Simulation summary

| Crystal | Case | Functional | Remark | Upper bound on log10(k∞/s⁻¹) at 200 °C | Upper bound on log10(k∞/s⁻¹) at 300 °C | Upper bound on log10(k∞/s⁻¹) at 400 °C |
|---|---|---|---|---|---|---|
| gas-phase reaction Ge(allyl)Me3 → GeMe3 + allyl | - | a collision-limit estimate on ωB97M-V//PBE0-D3(BJ) | not checked against measurements | -11.2 | -6.0 | -2.3 |
| gas-phase reaction Ge(acac)2 → Ge(acac) + acac | acac: acetylacetonato | a collision-limit estimate on CCSD(T)//PBE0-D3(BJ) | not checked against measurements | -16.6 | -10.1 | -5.5 |
| gas-phase reaction HfCl2(NH2)2 → HfCl(NH2)2 + Cl | - | a collision-limit estimate on ωB97M-V//PBE0-D3(BJ) | not checked against measurements | -40.7 | -30.7 | -23.7 |
| gas-phase reaction GaH2(nPr) → GaH2 + nPr | - | a collision-limit estimate on PBE0-D3(BJ) | not checked against measurements | -13.2 | -7.7 | -3.8 |
| gas-phase reaction Ta(tBu)Cl4 → TaCl4 + tBu | - | a collision-limit estimate on ωB97M(2)//PBE0-D3(BJ) | not checked against measurements | -1.3 | 2.4 | 4.9 |
| the gas-phase reaction Ru(PhEt)(C4H6) → Ru(C4H6) + PhEt | C4H6: butadiene, PhEt: ethylbenzene | a collision-limit estimate on CCSD(T)//PBE0-D3(BJ) | not checked against measurements | -17.0 | -10.5 | -6.0 |
| gas-phase reaction [Pb(OH)2]2 → 2 Pb(OH)2 | - | a collision-limit estimate on CCSD(T)//PBE0-D3(BJ) | not checked against measurements | 0.3 | 3.5 | 5.8 |
| the gas-phase reaction ZnMe(StBu) → ZnMe + StBu | - | a collision-limit estimate on CCSD(T)//PBE0-D3(BJ) | not checked against measurements | -20.8 | -14.0 | -9.2 |
| the gas-phase reaction HfCl(OiPr)3 → HfCl(OiPr)2 + OiPr | - | a collision-limit estimate on CCSD(T)//PBE0-D3(BJ) | not checked against measurements | -37.5 | -27.4 | -20.3 |
| gas-phase reaction ReI4 → ReI3 + I | - | a collision-limit estimate on r2SCAN-D4//PBE0-D3(BJ) | not checked against measurements; a ground state's spin is unsure | -6.8 | -2.6 | 0.4 |
| the gas-phase reaction Ti(SiCl3)(NMe2)3 → Ti(NMe2)3 + SiCl3 | - | a collision-limit estimate on r2SCAN-D4//PBE0-D3(BJ) | not checked against measurements | -11.2 | -5.7 | -1.9 |
| gas-phase reaction SiEt → Si + Et | - | a collision-limit estimate on ωB97M(2)//PBE0-D3(BJ) | not checked against measurements | -13.3 | -8.0 | -4.4 |
| the gas-phase reaction MoCp(CO)2(NO) → MoCp(CO)2 + NO | - | a collision-limit estimate on PBE0-D3(BJ) | not checked against measurements; a ground state's spin is unsure | -18.2 | -11.7 | -7.1 |
| gas-phase reaction AlF3(PH3) → AlF3 + PH3 | - | a collision-limit estimate on ωB97M-V//PBE0-D3(BJ) | not checked against measurements | 8.2 | 9.7 | 10.7 |
| gas-phase reaction MgCp(SiMe3) → MgCp + SiMe3 | - | a collision-limit estimate on r2SCAN-D4//PBE0-D3(BJ) | not checked against measurements | -6.4 | -2.2 | 0.8 |
| gas-phase reaction Hf(vinyl)4 → Hf(vinyl)3 + vinyl | - | a collision-limit estimate on PBE0-D3(BJ) | not checked against measurements | -18.4 | -11.9 | -7.2 |
| gas-phase reaction ZnH(NH2) → ZnH + NH2 | - | a collision-limit estimate on ωB97M-V//PBE0-D3(BJ) | not checked against measurements | -22.3 | -15.4 | -10.6 |
| gas-phase reaction [Ag(NMe2)]2 → 2 Ag(NMe2) | - | a collision-limit estimate on r2SCAN-D4//PBE0-D3(BJ) | not checked against measurements | -0.7 | 2.8 | 5.2 |
| gas-phase reaction Ni(CO)3(py) → Ni(CO)3 + pyridine | py: pyridine | a collision-limit estimate on PBE0-D3(BJ) | not checked against measurements | 9.7 | 11.1 | 12.1 |
| gas-phase reaction HfF4(OMe2) → HfF4 + Me2O | - | a collision-limit estimate on r2SCAN-D4//PBE0-D3(BJ) | not checked against measurements | 8.1 | 9.7 | 10.8 |
| gas-phase reaction ReCl(CO)5 → ReCl(CO)4 + CO | - | a collision-limit estimate on ωB97M-V//PBE0-D3(BJ) | not checked against measurements | 5.0 | 7.3 | 8.9 |
| the gas-phase reaction [BeCl2]2 → 2 BeCl2 | - | a collision-limit estimate on CCSD(T)//PBE0-D3(BJ) | not checked against measurements | 5.6 | 7.5 | 8.9 |
| gas-phase reaction YCp2(iBu) → YCp2 + iBu | - | a collision-limit estimate on PBE0-D3(BJ) | not checked against measurements | -9.2 | -3.9 | -0.2 |
| gas-phase reaction MgH2 → MgH + H | - | a collision-limit estimate on CCSD(T)//PBE0-D3(BJ) | not checked against measurements | -16.2 | -10.5 | -6.5 |
| gas-phase reaction InH2Cl → InHCl + H | - | a collision-limit estimate on PBE0-D3(BJ) | not checked against measurements | -13.7 | -8.4 | -4.6 |
| gas-phase reaction BMe(OMe)2 → B(OMe)2 + Me | - | a collision-limit estimate on ωB97M-V//PBE0-D3(BJ) | not checked against measurements | -31.5 | -22.7 | -16.6 |
| gas-phase reaction Cu(acac)(py) → Cu(acac) + pyridine | acac: acetylacetonato, py: pyridine | a collision-limit estimate on ωB97M-V//PBE0-D3(BJ) | not checked against measurements | 4.5 | 6.9 | 8.6 |
| gas-phase reaction GaH2(OEt) → GaH(OEt) + H | - | a collision-limit estimate on CCSD(T)//PBE0-D3(BJ) | not checked against measurements | -20.5 | -14.0 | -9.4 |
| the gas-phase reaction Ge(guan)2 → Ge(guan) + guan | guan: N,N'-diisopropyl-2-dimethylamidoguanidinato | a collision-limit estimate on r2SCAN-D4//PBE0-D3(BJ) | not checked against measurements | -7.3 | -2.3 | 1.3 |
| gas-phase reaction La(NH2)3 → La(NH2)2 + NH2 | - | a collision-limit estimate on r2SCAN-D4//PBE0-D3(BJ) | not checked against measurements | -22.7 | -15.6 | -10.5 |
| gas-phase reaction Sb(NH2)3 → Sb(NH2)2 + NH2 | - | a collision-limit estimate on ωB97M(2)//PBE0-D3(BJ) | not checked against measurements | -14.0 | -8.4 | -4.4 |
| gas-phase reaction Rh(thd)3 → Rh(thd)2 + thd | thd: 2,2,6,6-tetramethyl-3,5-heptanedionato | a collision-limit estimate on r2SCAN-D4//PBE0-D3(BJ) | not checked against measurements | -12.7 | -6.4 | -2.0 |